When FeAuO₄ (I4₁md) is calculated with r²SCAN+U, the electron density of states mass is 2.3 m_e, the effective density of conduction states at 300 K is 8.5e+19 per cm³, the distance to the next conduction band of its spin is 0.26 eV, the hole mass is 1.7 m_e, the hole density of states mass is 4.5 m_e and the effective density of valence states at 300 K is 2.4e+20 per cm³.
We ran r²SCAN+rVV10 on Y₂Ag₃SnTe₆ (C2/m) and found that its states at Fermi level with spin-orbit coupling is 0.20 per eV per atom.
When SrGeSe₃ (P2₁/c) is calculated with r²SCAN+rVV10, the hole mass (at 11° from the normal to the bc plane) is 0.23 m_e, the hole mass (at 11° from c) is 1.7 m_e and the hole mass (along b) is 4.6 m_e.
We ran DFT-r2SCAN on CaY2Sn2 (P4/mbm) and found that its reflectance (450 nm) is 47 %, its reflectance (550 nm) is 49 %, its reflectance (633 nm) is 46 % and its reflectance (650 nm) is 46 %.
We ran DFT-HSE06 on YCu₂Se₃ (C2/m) and found that its theoretical band gap is 0.00 eV.
When Y₂Rh₅InB₂ (P4/mbm) is calculated with DFT-r2SCAN, the states at the Fermi level is 0.31 per eV per atom.
We ran DFT-HSE06 on RbAgThTe₃ (Cmcm) and found that its theoretical band gap is 1.83 eV.
We ran r²SCAN+rVV10 on In₂SiS₃ (P1̄) and found that its distance to the next valence band is 0.55 eV.